Computed values

With optB88-vdW, we obtain for cubic CdCuSi (F-43m) a DOS near EF (about ±0.2 eV) of 0.335 states/eV per atom and a Fermi velocity averaged over the Fermi surface of 10.10 10⁵ m/s.